First-principles data

compound	case	functional	remark	vacuum level at the polarization's positive face minus that at its negative face [eV]
freestanding (101)-oriented ZrO2 thin film 8 cation layers thick, cut from the ferroelectric orthorhombic Pca2_1 phase	polarization along c, 1 NH2⁻ adsorbed on the positive surface and 1 H⁺ on the negative surface per 37 Å² cell	r2SCAN on r2SCAN+rVV10 geometries	not checked against measurements; sensitive to the arrangement of H	0.18
a free-standing (011) film of 8 cation layers cut from polar orthorhombic (Pca21) HfO2	polar axis c, with 1 NH3 taken up on each face per 37 Å² cell	PBEsol on r2SCAN+rVV10 geometries	not checked against measurements; it may have no barrier to the lower form; sensitive to the arrangement of H; only metastable	-2.21